| Compound | Space group | Case | Functional | Adsorption energy of whole CH4 by a learned potential, which relaxed the structures [eV] |
|---|---|---|---|---|
| Ce3O13Y5 | No. 148 | (40-41) surface plane | PET-MAD | -0.32 |
| perovskite O3TiY | - | (010) surface plane | PET-MAD | -0.34 |
| La2NiP | Cmcm | (010) surface | PET-MAD | -0.11 |
| Al6Au3CuNi2Pd6 | No. 8 | (001) surface plane | PET-MAD | -0.18 |
| cubic trivanadium silicide | - | (100) surface plane | PET-MAD | -0.48 |
| AlCoY2 | No. 62 | (011) surface plane | PET-MAD | -0.18 |
| RuIr2Zn9 | P63/mmc | (0001) surface | PET-MAD | -0.18 |